First-principles data

r2SCAN+U run on Na4CoO3 (Cc) finished: surface V_O formation energy = 3.34 eV
r²SCAN run on Bi4O11Ta2 (P-1) finished: surface V_O formation energy = 3.22 eV